DFT results

At the r²SCAN level, tetragonal GaVOs2 [I4/mmm] shows a formation energy of -0.30 eV/atom.

According to r²SCAN, tetragonal sodium technetate(VII) (NaTcO4) [I-42m] has a formation energy of -1.73 eV/atom.

According to PBEsol, trigonal In2Sb [P-3m1] has a formation energy of 0.00 eV/atom.

At the r2SCAN+rVV10 level, orthorhombic PdBa2Te4 [Immm] shows a formation energy of -1.25 eV/atom.